| Compound | System | Functional | Remark | Desorption energy of the gaseous product [eV] |
|---|---|---|---|---|
| hydroxylated α-Al2O3(0001) (15.3 bridging OH nm⁻²) | reaction O-H* + TiCp(NMe2)3 → O-Ti(C5H5)(NMe2)2* + HNMe2 (first ligand exchange), 1.37 nm² cell | RPBE//r2SCAN+rVV10 | not checked against measurements; includes a rearrangement after desorption; other bonds change too | -1.34 |
| otherwise clean GaAs(001)-c(4×4)α | reaction AsH3(g) + Cl* → AsH2* + HCl(g) (exchange with a surface group; the molecule's H atom bonds to the surface group's Cl atom, and the rest of the molecule stays on the surface) at a surface Ga atom, a neighbouring As bears H, the dimer is the middle one of its block, 1.28 nm² cell | r2SCAN+rVV10 | not checked against measurements; includes a rearrangement after desorption | -0.18 |
| amorphous SiO2 slab with an areal density of 4.1 OH per nm² | etch step (*O)3SiF + HF(g) + NH3(g) → (*O)2SiF2 + *OH + NH3(g) (HF breaking the Si-O back bond, with NH3 as the proton's relay), at a site where one Si atom starts bonded to F at 1.59, O at 1.60, O at 1.63, O at 1.63 Å, 1.45 nm² cell | rev-vdW-DF2//r2SCAN+rVV10 | not checked against measurements; a better way to the gas may need less; one patch of a glass that a learned potential made; one site of one small amorphous model; the reference surface relaxed to a lower form; the surface is metastable, as it has a lower form | 0.74 |